* Bi2Sb2Se3Te3 (space group No. 8), +3% (001) biaxial strain: HSE06@PBE calculated minimum direct energy gap 0.215 eV